Calculations on CsGeO6I (space group P312, trigonal) with r2SCAN meta-GGA yield a static dielectric constant of 7.